CNH* → CN* + H* on the Si-terminated tetragonal MoSi2(112) surface / rev-vdW-DF2 / N-H distance in the transition state (breaking bond) 1.26 Å / magnitude of the transition state's imaginary frequency (rigid slab) 1045 cm-1 / net Bader charge on the adsorbate in the transition state -0.72 e / zero-point correction to the forward barrier -0.21 eV
BPSG oxide with atomic ratios B/Si = 3/14 and P/Si = 2/14 (simulation cell Si28B6P4O75), one triplet O2 molecule, site of lowest insertion energy in one supercell, nearest atom of the unperturbed glass 2.84 Å from its center, tightest contact O–O 2.89 Å, thermal motion neglected / r²SCAN+rVV10 (remark: the glass is a bond-switching model; the search can miss sites where the gas takes an electron or reacts) / harmonic wavenumber of the guest with the glass held still (highest mode) 1630 cm-1 / harmonic wavenumber of the guest with the glass held still (2nd highest mode) 130 cm-1 / harmonic wavenumber of the guest with the glass held still (3rd highest mode) 110 cm-1 / harmonic wavenumber of the guest with the glass held still (4th highest mode) 80 cm-1 / harmonic wavenumber of the guest with the glass held still (5th highest mode) 70 cm-1 / harmonic wavenumber of the guest with the glass held still (6th highest mode) 50 cm-1
gaseous GeH2(NCMe), name: (acetonitrile)dihydridogermanium / ωB97M-V//ωB97X-D3(BJ) / Ge 4p share of the orbital emptied by vertical ionization 58 % / Ge 4s share of the orbital emptied by vertical ionization 20 % / H 1s share of the orbital emptied by vertical ionization 16 % / root-mean-square radius of the orbital emptied by vertical ionization 1.7 Å
calcium zinc silicide (CaZn2Si2) in I4/mmm, relaxed using the r2SCAN functional / HSE06 + Boltzmann transport with a constant mean free path (remark: not checked against measurements) / transverse orbital magnetoresistance Δρ/ρ (averaged over three axes, with field times mean free path at 100 T nm) 3.3 % / transverse orbital magnetoresistance Δρ/ρ (averaged over three axes, with field times mean free path at 1000 T nm) 77 % / longitudinal orbital magnetoresistance Δρ/ρ (averaged over three axes, with field times mean free path at 100 T nm) 1.7 % / longitudinal orbital magnetoresistance Δρ/ρ (averaged over three axes, with field times mean free path at 1000 T nm) 23 %
gas-phase reaction Ni(Me-amd)2 → NiH(Me-amd) + CH3NC(CH3)NCH2, Me-amd: N,N'-dimethylacetamidinate / r²SCAN-D4//ωB97M-V (remark: the same calculation in ωB97M-V missed its lab check on main-group barriers; the saddle lies below the separated products; a bond opens before this saddle, over an unknown barrier; the products need a change of spin) / activation enthalpy at 298 K (one step) 109.5 kJ/mol
HF on the Si-terminated (111) surface of NiSi2 / detailed balance with unit sticking on RPBE//rev-vdW-DF2 (remark: the same calculation in rev-vdW-DF2 missed its lab check on binding energies) / log10 of the desorption rate constant in s⁻¹ (200 °C) 13.3 / log10 of the desorption rate constant in s⁻¹ (300 °C) 13.3 / log10 of the desorption rate constant in s⁻¹ (400 °C) 13.3
amorphous InGaZnO4 of low density (4.75 g/cm³), O atom (bonded to 2 In, 1 Ga and 1 Zn; 3.20 Å from the defect) at an O vacancy (charge +2; the missing O was bonded to 2 In and 1 Ga; nearest metals Ga at 1.7 Å, In at 2.5 Å, In at 2.7 Å, Zn at 3.1 Å and In at 3.4 Å) / r²SCAN (remark: such values missed their lab check; a learned potential made the glass) / quadrupole coupling C_Q of ¹⁷O -2.06 MHz / field-gradient asymmetry η 0.58
Y substituting for Hf paired with an O vacancy at the 180° domain wall on (100) in polar orthorhombic (Pca2₁) Hf0.5Zr0.5O2, wall retaining the tetragonal pattern and polar-layer alignment and moving with O kept inside its cation tetrahedron, layer-by-layer cation order along [001], q = +1, defect at reduced coordinates (0, 0, 0) and (0.25, -0.25, 0.25) of the nonpolar parent structure, 3-fold oxygen site, 51 Å² of wall per defect / HSE06 on r²SCAN+rVV10 geometries (remark: not checked against measurements; the defect changes its form as the wall passes; a layer can be half reversed, so the wall's places are only nominal; the wall slides freely from some places; the fixed cell favours places midway through a step; depends on the cell's width; uncorrected for its images' field, which can attract the wall) / highest overall climb for the wall to pass the defect (easier direction) 0.816 eV / highest overall climb for the wall to pass the defect (harder direction) 0.942 eV
(100)-(2×1) Si0.5Ge0.5 with one H on each dimer atom, etch step (*Si)2(*SiH)GeH + HF(g) → (*Si)2GeHF + *SiH2 (HF breaking the Ge-Si dimer bond), Ge site with initial d(Ge–H) = 1.54 Å and d(Ge–Si) = 2.40, 2.41, 2.44 Å, 1.22 nm² supercell / ωB97M-V//r²SCAN+rVV10 (remark: not checked against measurements; one random arrangement of the alloy) / adsorption energy before reaction (negative if bound) -0.15 eV / reaction energy (from the separated reactants to the product) -0.44 eV
gas-phase abstraction reaction of H atoms with Si2H6 to give SiH3SiH2 and H2 / ωB97M-V//ωB97X-D3(BJ) / Eckart tunneling factor at the highest transition state (100 °C) 1.7 / Eckart tunneling factor at the highest transition state (200 °C) 1.4 / Eckart tunneling factor at the highest transition state (300 °C) 1.3 / Eckart tunneling factor at the highest transition state (400 °C) 1.2
otherwise H-saturated Si(110), reaction Ge2H6(g) → Ge2H5* + H* (dissociative adsorption) at two bonded surface atoms (bare Si and bare Si), 1.25 nm² surface cell / RPBE//r²SCAN+rVV10 (remark: not checked against measurements; other bonds change too; the product isn't quite the equation's) / reaction energy (from the separated reactants to the product) -0.64 eV
AlH3 in R-3c / rev-vdW-DF2 (remark: not checked against measurements) / harmonic enthalpy of formation at 298 K (from solid Al and H2 gas at 1 bar) -0.034 eV/atom
a free-standing (111) film of 2 cation layers cut from cubic P-43m HfO2, bare / r²SCAN+rVV10 (remark: not checked against measurements; the film left that phase as it relaxed, and what it became depends on the search) / excess energy per surface area (mean of both faces, relative to the crystal) 1.413 J/m² / energy relative to the bulk monoclinic (P21/c) phase 1131.3 meV per cation / magnitude of the difference between its faces' vacuum levels 0.00 eV
the gas-phase dissociation ZnMe(NEtMe) → Zn(NEtMe) + CH3 / B2GP-PLYP-D3(BJ)//ωB97X-D3(BJ) (remark: not checked against measurements) / bond dissociation energy at 0 K 3.19 eV
gas-phase dissociative electron attachment e⁻ + Ge(OH)(Me-amd) → Ge(OH) + Me-amd⁻, Me-amd: N,N'-dimethylacetamidinato / B2GP-PLYP-D3(BJ)//ωB97X-D3(BJ) (remark: not checked against measurements) / thermochemical threshold energy at 0 K 2.06 eV
6-atom tungsten nucleus on the surface of monolayer MoSe2, prior to any reaction with the substrate / HSE06+D3(BJ)//r²SCAN+rVV10 (remark: the same calculation in r2SCAN+rVV10 missed its lab check) / energy of the heaped or upright form less the flat-lying form -2.54 eV
bixbyite indium(III) oxide in Ia-3, Mo-on-In substitution (Mo_{In}), In position of site symmetry C2, defect charge +3, defect density 1E20/cm³, electron-phonon scattering not included / r²SCAN + T-matrix and Boltzmann transport (remark: this method missed its lab check on dopants that give free carriers; the defect's scattering is probably a little low) / mean phonon-defect scattering rate (0.5 THz) 0.077 ns⁻¹ / mean phonon-defect scattering rate (1 THz) 1.1 ns⁻¹ / mean phonon-defect scattering rate (1.5 THz) 5.6 ns⁻¹ / mean phonon-defect scattering rate (2 THz) 20 ns⁻¹ / mean phonon-defect scattering rate (3 THz) 110 ns⁻¹ / mean phonon-defect scattering rate (4 THz) 110 ns⁻¹
gas-phase dissociative electron attachment e⁻ + ZnCl(hmds) → ZnCl⁻ + hmds, hmds: bis(trimethylsilyl)amido / ωB97M-V//ωB97X-D3(BJ) (remark: not checked against measurements) / thermochemical threshold energy at 0 K 1.78 eV
(114)[1-10] symmetric tilt grain boundary in θ-CuAl2 / RPBE (remark: not checked against measurements) / work of separation 1.84 J/m²
OH-terminated α-cristobalite SiO2(101) bearing 4.9 single Si–OH groups per square nanometer, C atom (in C6H19GaN3; bonded to 3 H and N; C-N 1.44 Å; one of 4 alike) of reacted Ga(NMe2)3 (turned into C6H19GaN3 (with H from the slab, on O)), surface coverage 0.61 nm⁻² / r²SCAN ΔSCF on r²SCAN+rVV10 geometries (remark: not checked against measurements; other products may be lower) / core-level C 1s binding-energy shift (relative to C bonded to 3 H and N in gaseous Ga(NMe2)3) 0.30 eV / initial-state part of the C 1s shift (relative to C bonded to 3 H and N in gaseous Ga(NMe2)3) 0.80 eV / final-state (screening) part of the C 1s shift (relative to C bonded to 3 H and N in gaseous Ga(NMe2)3) -0.50 eV
single gas-phase pair of neutral H and F atoms, lowest-energy state found, with respect to the isolated atoms / scalar-relativistic MP2 (remark: not checked against measurements) / interaction energy (0.25 Å apart) 150.1 eV / interaction energy (0.3 Å apart) 94.90 eV / interaction energy (0.35 Å apart) 60.10 eV / interaction energy (0.4 Å apart) 37.54 eV / interaction energy (0.45 Å apart) 22.64 eV / interaction energy (0.5 Å apart) 12.66 eV
homogeneous gas reaction ZrF4 + SiH2 → Zr(SiH2F)F3 (bond insertion) / CCSD(T)//ωB97X-D3(BJ) (remark: the same calculation in ωB97M-V missed its lab check on activation energies; its basis overbinds saddles with such heavy atoms, so the barrier is probably too low) / transition-state enthalpy at 298 K (relative to the separated reactants, singlet path, step 2 of 2) -99.2 kJ/mol
amorphous oxide of Ga and Zn in the atomic ratio 5:1, O atom (bonded to 3 Ga at 1.86 to 1.92 Å) (the 2nd highest in coupling of 3 such), defect-free, melt-quenched sample 2 / HSE06 on r²SCAN geometries (remark: such values missed their lab check; a learned potential made the glass) / quadrupole coupling C_Q of ¹⁷O 5.56 MHz
β-gallium(III) oxide in C2/m, N–vacancy defect pair (N_{O}–V_{Ga}), charge +3, spin 1/2, on the Ga site with 4 O at a mean 1.84 Å and the O site with 3 Ga at a mean 1.91 Å, about Cs symmetry, nucleus: Ga with 4 O at 1.83 to 1.86 Å, 5.49 Å from the atom with the most spin / PBEsol on HSE06 geometries (remark: the isotropic part lacks core polarization) / isotropic ⁶⁹Ga hyperfine coupling a 21.8 MHz / axial ⁶⁹Ga hyperfine coupling b (A∥ = a + 2b) 0.66 MHz